DFT results

GGA-PBE run on HfZr2TiO8 [Cmm2], neutral missing oxygen atom (v(O)) (site 2 of 4), 24-atom simulation cell, with respect to the elemental phases (remark: doubtful: it includes the strain energy of another functional's geometry) finished: formation energy E_f = 6.36 eV
WC run on GaAlPAs [P3m1], neutral arsenic self-interstitial (As(i)), 36-atom simulation cell, with respect to the elemental phases (remark: doubtful: it includes the strain energy of another functional's geometry) finished: formation energy E_f = 2.94 eV